## Mg₂AlVO₆ (R3)
r²SCAN results
r2SCAN band gap without spin-orbit coupling: 2.31 eV